Simulation summary

Y$_3$Se$_2$S$_2$ (C2/m), (001) slab, d$_{slab}$ = 13.6 Å | DFT-PBEsol | WF 4.02 eV
Pd$_8$CuSi$_2$ (Immm), (001) slab, d$_{slab}$ = 17.1 Å | TASK | WF 4.63 eV
CaYTeSe (R3m), (11-20) slab, d$_{slab}$ = 6.3 Å | DFT (r2SCAN) | WF 2.66 eV
SrRh$_2$ (P6$_3$/mmc), (10-10) slab, d$_{slab}$ = 9.3 Å | r²SCAN-L | WF 2.52 eV
rubidium, (001)-oriented slab, ca. 11 Å thick, outermost rubidium exchanged for cesium | DFT (LDA) | WF 2.17 eV
MgRuIrGe (F-43m), (110) slab, d$_{slab}$ = 6.4 Å | DFT (LDA) | WF 4.43 eV
Y3Cu4Zn2 (C2/m), (010) surface, 6.4 Å film | DFT (r2SCAN) | WF 3.65 eV
Zr6MoRh (I4/mmm), (100) surface, 11.6 Å film | hybrid DFT (HSE06) | WF 3.97 eV